When GdYH3 (space group #227) is calculated with PET-OMat, harmonic (on a structure that the potential relaxed and DFT didn't), the lowest Γ-point optical phonon frequency from a machine-learned potential (negative if imaginary) is 91 1/cm, the highest Γ-point phonon frequency without LO-TO splitting (machine-learning potential) is 1110 1/cm, the phonon ω_min over cell-doubling q (ML potential, < 0 if imaginary) is 64 1/cm, the wavenumber of the largest imaginary mode from a machine-learned force field (written as negative, 0 if absent) is 0 1/cm, the phonon ω_max (MLIP) is 1118 1/cm and the ⟨ωph⟩ (ML potential) is 659 1/cm.